r2SCAN ΔSCF on r2SCAN+rVV10 geometries gives an F atom (bonded to Si of the surface; F-surface Si 1.59 Å) of reacted ClF3 (split into Cl (on Si) and 3 × F (on Si)) on Si0.5Ge0.5(100) with OH and H coadsorbed at the Si and Ge sites, respectively, of every dimer, on alternate sides of the row (0.82 nm⁻² coverage) (remark: not checked against measurements; one random arrangement of the alloy; other products may be lower) a core-level F 1s binding-energy shift relative to F bonded to Cl in gaseous ClF3, a mean over 3 such atoms of -2.29 eV, a F 1s CLS, initial-state component, relative to F bonded to Cl in ClF3(g), 3-atom mean of -1.35 eV and a screening-induced part of the F 1s core-level shift relative to the average of 3 F atoms bonded to Cl in free ClF3 molecules of -0.94 eV.
r2SCAN predicts that vacancy-mediated migration of Zn in rhenium (Re) (space group P63/mmc, #194) (replacing rhenium, with a rhenium-site vacancy as its partner) has a net Bader charge of the Zn atom in the transition state of 0.07 e, a Zn magnetic moment at the saddle point of 0 Bohr magnetons, a saddle-point relaxation volume of -4.5 Å³ and a nearest zinc-rhenium distance at the transition state of 2.57 Å.
r2SCAN+rVV10 predicts that an antiparallel CdCl2/ZrSe2 heterobilayer (CdCl2 on top) sliding from AbC AcB to AbC BaC stacking (stacking notation starts at the bottom, capitals mark anions, common in-plane lattice imposed on the layers) (remark: not checked against measurements) has an a of 3.798 Å, an equibiaxial strain in the ZrSe2 layer of 0.19 %, an equibiaxial strain in the CdCl2 layer of -0.37 %, a change in electrostatic potential difference across the slab (vacuum above minus vacuum below) of -13.9 mV, an out-of-plane 2D switchable polarisation (magnitude of ΔP_z/2) of 0.062 pC/m and an interlayer binding energy density in AbC AcB stacking of 13.74 meV/Å².
PBEsol on HSE06 geometries gives Ga on As's site next to Si on As's site in zinc-blende GaAs (space group F-43m) (charge 0, spin 1/2, about C1 symmetry, nucleus: As with 4 Ga at 2.46 to 2.48 Å, 3.82 Å from the atom with the most spin) (remark: sensitive to the k-mesh; the isotropic part lacks core polarization; in a test radical the isotropic part was over 25% off the all-electron value) an isotropic hyperfine coupling to arsenic-75 of 21.8 MHz and an axial component T of the As-75 hyperfine tensor (A∥ = a_iso + 2T) of 12.2 MHz.
r2SCAN predicts that interstitial Ni (Ni_i) diffusion in hafnium silicate (HfSiO4) (space group I41/amd, #141) (path: the lowest for long-range travel along one line, charge +2) (remark: not checked against measurements) has a diffusion barrier of 0.80 eV and an activation volume for migration (positive when the barrier increases with pressure) of 2.3 Å³.
DD-r2SCAN predicts that the complex formed by vanadium replacing Si and Sc replacing Si in 4H-silicon carbide (both on k sites of Si, spin moment 0 μB in charge state 0 and 1 μB in charge state -1, metastable in charge state 0) (remark: such values missed their lab check) has a spectral width of the emission at T = 0 K (e⁻ capture, initial q = 0) of 0.42 eV and a 0 K emission peak width (FWHM) for capture of a VBM hole by the -1 charge state of 0.42 eV.
binary-encounter-Bethe (BEB) theory on G0W0 levels//ωB97X-D3(BJ) predicts that gaseous MoCp(OH) (name: (cyclopentadienyl)(hydroxo)molybdenum) (remark: not checked against measurements) has an electron-impact total ionization cross section (TICS) at 8 eV of 0.703 Å², an electron-impact total ionization cross section (TICS) at 10 eV of 1.88 Å², an electron-impact total ionization cross section (TICS) at 12 eV of 3.36 Å², an electron-impact total ionization cross section (TICS) at 15 eV of 5.99 Å², an electron-impact total ionization cross section (TICS) at 20 eV of 10.3 Å² and an electron-impact total ionization cross section (TICS) at 30 eV of 16.2 Å².
r2SCAN+rVV10 predicts that a parallel-plate capacitor of wurtzite-type Al0.86B0.14N(0001) with both Rh(111) plates grounded (monodomain layer 8 cation planes thick, lower-fraction cation ordered into zigzag chains, abrupt junctions, fcc Rh strained to be commensurate with the layer, plane index rising toward the interface P points to) (remark: not checked against measurements) has a layer-projected DOS at the Fermi energy, cation layer 7 of 0.0051 per eV per cation and a layer-projected DOS at the Fermi energy, cation layer 8 of 0.017 per eV per cation.
ωB97M-V/C-PCM//B3LYP-D4 gives the aqueous cleavage of the Si-N bond of Si(NHSiH3)(NH2)2-NHSiH3 (a cluster model of silicon nitride) by the HO2⁻ anion with its O-O bond intact (3 additional explicit H₂O, etchant at 1 mol L⁻¹, associative reaction path) (remark: this method missed its lab check; ωB97M-V's Si-N barriers are far below those from measured etch rates) an activation free energy at 25 °C (largest rise from the reactants or any earlier minimum) of 56.2 kJ/mol and a log10 of the per-bond transition state theory rate in s⁻¹ at 25 °C in 1 M etchant of 2.9.
r2SCAN predicts that Ir on Pt's site at the top of the slip by 1/6[11-2] on (111) in platinum (Pt) (space group Fm-3m, #225) has a net atomic charge of Ir from Bader analysis, site nearest the fault plane of 0.17 e, a d_min(Ir–X) at the site nearest the fault plane, X = any neighboring atom of 2.76 Å, a Q_Bader(Ir), far from the fault of 0.19 e, a d_NN(Ir) far from the fault of 2.762 Å and a ΔV_rel at a site remote from the fault plane of -1.1 Å³.
HSE06 gives interstitial hydrogen near the interface between amorphous HfO2 and the underlying amorphous In2O3 (z = 0.6 Å into a-In2O3 (z = 0 at interface 1), nearest bonded atoms 1 O at q = +1, 2 Hf and 1 In at q = -1) (remark: one site in one model) a net magnetic moment (spin only) in charge state -1 of 0.00 Bohr magnetons, a H–In bond length, the shortest bond of the H atom, in charge state -1 of 1.918 Å and a Q(H) from IAO analysis, charge state -1 of -0.24 e.
ωB97X-D3(BJ) predicts that the gas-phase abstraction Rh(MeCp)(chd) + H → Rh(cyclo[CH2CHCHCHCHCH])(MeCp) + H2 (chd: 1,3-cyclohexadiene) has a Hirshfeld partial charge on the Rh atom of the first product of 0.30 e, a second-product H–H separation for the newly formed bond of 0.76 Å and a Mayer bond order of the new H-H bond in the second product of 1.00.
HSE06 on r2SCAN+rVV10 geometries predicts that layered hexagonal (held flat) GaN with Ca on 16.7% of the cation sites and Si on 16.7% of the cation sites (clamped to the wurtzite phase's (0001) plane at 0% biaxial strain, one quasi-random Ga32Ca8Si8N48 cell) (remark: not checked against measurements) has an energy referenced to the wurtzite film of 507.9 meV per formula unit.
PBEsol predicts that amorphous Ru45Si30N25 (melt-quenched) (remark: its elements have begun to separate, so it may depend on the cell's size; not fully relaxed; a learned potential made the glass) has a density (ρ) of 7.68 g/cm³.
r2SCAN predicts that the Si-Cl pair (Si on Ru's site and Cl off-centre on a vacant Ru site) in ruthenium (Ru) (space group P63/mmc, #194) (96-site cell, d_pair = 3.70 Å, site-to-site distance 4.27 Å, 3 host neighbors in common, CN(Cl–Ru) = 3) has a minimum Cl-Ru distance of 2.28 Å and a displacement of Cl from the ideal lattice site of 0.57 Å.
r2SCAN on r2SCAN+rVV10 geometries predicts that a surface Hf atom (bonded to 6 O, and to N of the adsorbate; 0.8 Å below the adsorbate-free surface's top heavy atom; one of 2 alike) beside intact adsorbed Zr(NMe2)4 on clean (-111)-oriented monoclinic HfO2 surface (0.76 nm⁻² coverage) has a ground-state q_Bader(Hf) of 2.62 e, a net Bader charge of the core-ionized hafnium atom, core-hole charge included of 2.74 e and a range of initial-state Hf 4f7/2 core-level shifts among like atoms (max − min) of 0.15 eV.
PBEsol on rescaled r2SCAN geometries predicts that O trapped at a vacancy of C in niobium carbide (NbC) (space group Fm-3m, #225) (O coordinated by 6 Nb, vacancy formation energy included, O referenced to O2 gas and removed C to elemental C) (remark: not checked against measurements; the defect's cell may have distorted, which slightly raises its energy) has a solution energy E_sol excluding zero-point energy of -2.77 eV and a solution energy including r2SCAN zero-point energy of -2.77 eV.
r2SCAN with semicore states predicts that a Zn atom (bonded to 4 O at 1.93 to 2.03 Å) (the lower in coupling of 2 such) in amorphous In-Zn mixed oxide with a molar In-to-Zn ratio of 2:1 (sample 4, generated by quenching, no defect introduced) (remark: such values missed their lab check; a learned potential made the glass) has a ⁶⁷Zn quadrupolar coupling constant C_Q of -15.0 MHz.
PBEsol on r2SCAN geometries gives Mg replacing Ir in iridium monosilicide (IrSi) (space group Pnma, #62) (remark: not checked against measurements) a Mg impurity formation energy, referenced to bulk Mg and bulk Ir of 0.81 eV.
HSE06 predicts that Au replacing Zr in monoclinic zirconia (charge -2, spin 1/2, about C1 symmetry, nucleus: Au with 4 O at 2.06 to 2.22 Å, part of the defect and with the most spin) (remark: transition-metal guests' couplings missed their lab check; the orbital term is left out, and may be large) has an isotropic hyperfine parameter a for ¹⁹⁷Au of -198 MHz and a b(¹⁹⁷Au) (A_∥ = A_iso + 2b) of -25.5 MHz.
PBEsol on HSE06 geometries predicts that interstitial H (charge -1; 2.5 Å into the 4H-SiC from the interface at the Si face (0001) of 4H-SiC; nearest its centre are H at 0.0 Å, Si at 1.7 Å and Si at 1.8 Å) in a stack of 4H-SiC substrate with its polar faces covered by nitrided SiO2 (remark: atoms' shifts narrowly missed their lab check; one small model of the interface) has an initial-state Si 2p XPS shift produced by the defect at a single atomic site 1.7 Å from its center of -0.49 eV, an initial-state Si 2p XPS shift produced by the defect at a single atomic site 1.8 Å from its center of -0.47 eV, an initial-state contribution to the defect-induced Si 2p binding-energy shift ΔE_B, averaged over 2 atoms at a distance of 1.9 Å from the defect center of -0.47 eV, an initial-state contribution to the defect-induced C 1s binding-energy shift ΔE_B of an individual atom 2.2 Å from the defect center (algebraically lower of 2 distinct shifts at that distance) of -0.68 eV, a defect-induced initial-state C 1s binding-energy shift for one atom 2.2 Å from the defect center (higher-valued of 2 site types at that distance) of -0.51 eV and an initial-state contribution to the defect-induced C 1s binding-energy shift ΔE_B, averaged over 4 atoms at a distance of 2.3 Å from the defect center of -0.57 eV.
PBEsol on HSE06 geometries gives the complex formed by Zr replacing Al and S replacing N in wurtzite aluminum nitride (space group P63mc, #186) (charge +1, spin 1/2, about Cs symmetry, nucleus: Al with 4 N at 1.86 to 1.90 Å, 3.23 Å from the atom with the most spin, mean of 2 alike) (remark: the isotropic part lacks core polarization) an a_iso(²⁷Al) of 7.50 MHz and a ²⁷Al dipolar hyperfine coupling b (A_∥ = a_iso + 2b) of 0.87 MHz.
RPBE//rev-vdW-DF2 predicts that the reaction cyclo[CH(CH3)CH2N(CH3)2SiO]* → SiOCH(CH2N(CH3)2)(CH3)* on Ni(111) (remark: the surface itself rearranges; further bonds break past the saddle) has an activation energy from the adsorbed reactant of 2.85 eV.
HSE06 gives a B monovacancy in h-boron nitride (space group P63/mmc, #194) (at the measured lattice, charge 0, spin 1/2, about C2v symmetry, nucleus: N with 2 B at 1.41 Å, 2.76 Å from the atom with the most spin) (remark: may be spin-contaminated) an isotropic ¹⁴N hfcc of -61.9 MHz, a dipolar hyperfine coupling T of ¹⁴N (A∥ = A_iso + 2T) of -36.0 MHz, a ¹⁴N quadrupole coupling constant e²qQ/h of 5.47 MHz, a quadrupole asymmetry parameter of 0.29, a Voronoi atomic spin population ρ of -0.750 electrons and a PAW-sphere s spin population of the atom of -0.032 electrons.
r2SCAN+rVV10 gives the reaction Si-C + H2 → Si-H + H-C of one molecule with one Si-C bond in Si46N32C26H28 model of a-SiCN:H at 21 at% H (at one 1.9 Å Si–C bond selected for a low-energy product, attacked Si coordinated by 2 N and 2 C, leaving C by 3 Si at 110° and 117° to that bond) (remark: this method missed its lab check on reaction energies; the glass is a bond-switching model; other bonds change too; this glass's gap and easiest reactions may be those of defects) an E(product) − E(empty glass) − E(free molecule) of -1.49 eV.
LAK on r2SCAN geometries gives an O atom (bonded to 4 In; 2.74 Å from the defect) at an O vacancy (charge +2; the missing O was bonded to 2 In and 2 Zn; nearest metals Zn at 2.1 Å, Zn at 2.5 Å, In at 2.5 Å, Zn at 2.9 Å and In at 2.9 Å) in amorphous In-Zn mixed oxide with a molar In-to-Zn ratio of 1:3 (remark: such values missed their lab check; a learned potential made the glass; includes a lasting rearrangement of the glass) a NQCC C_Q for ¹⁷O of 2.00 MHz.
HSE06 on r2SCAN geometries predicts that tin interstitial in amorphous La2O3 (net charge +1, Fermi energy at midgap, cell average over ground-state sites) (remark: not checked against measurements; a learned potential made the glass; charge or spin leaves the guest in some cells; the glass settled further in some cells; this method may prefer other sites) has a solution energy relative to an isolated Sn atom of -2.41 eV.
transition-state theory on r2SCAN+rVV10 predicts that a single Mg adatom on monolayer MoSe2 (remark: this method missed its lab check on barriers; only a scale, as the barrier is under 3 kT) has a k_hop per path along the easiest direction (T = 100 °C) of 2.3e+11 s⁻¹, a k_hop per path along the easiest direction (T = 250 °C) of 5.3e+11 s⁻¹ and a k_hop per path along the easiest direction (T = 400 °C) of 8.3e+11 s⁻¹.
r2SCAN+rVV10 gives the reaction Te(C2H5)2(g) → TeC2H5* + C2H5* (dissociative adsorption; TeC2H5 goes to the Sb atom and C2H5 to the Ga atom) at two bonded surface atoms (bare Ga and bare Sb) on clean GaSb(110) (1.58 nm² cell) (remark: not checked against measurements) an adsorption energy of the reactant before it reacts (negative values mean binding) of -1.37 eV, a reaction energy relative to the separated reactants of -0.70 eV and a reaction energy for the lowest-energy site found, from separated reactants to product of -1.49 eV.
r2SCAN+rVV10 predicts that an isolated Au atom on a WS2 monolayer under 3% in-plane biaxial tensile strain has a d_TS(ad–S), shortest, lowest-barrier hop of 2.64 Å, an adatom z coordinate at the saddle point of the easiest hop, with the clean surface's topmost atom at z = 0 of 2.03 Å, a Bader charge in the transition state (TS) of the easiest hop of 0.00 e and an absolute value of the Hirshfeld-projected spin moment on the adatom, easiest-hop TS of 0.59 Bohr magnetons.
r2SCAN gives Re on Al's site in NiAl (space group Pm-3m) (rich limits set by the pure elements or spontaneous vacancies, ignoring other compounds) (remark: not checked against measurements) a solution energy of Re under Ni-rich conditions, relative to bulk Re of 1.37 eV and a solution energy of Re under Al-rich conditions, relative to bulk Re of 2.43 eV.
ωB97M-V//ωB97X-D3(BJ) predicts that the gas-phase protolysis TaH3Cp2 + HCOOH → TaH2(HCOO)Cp2 + H2 has an Eckart tunnelling correction κ for the highest-energy TS at 100 °C of 1.3, an Eckart tunnelling correction κ for the highest-energy TS at 200 °C of 1.2, an Eckart tunnelling correction κ for the highest-energy TS at 300 °C of 1.1 and an Eckart tunnelling correction κ for the highest-energy TS at 400 °C of 1.1.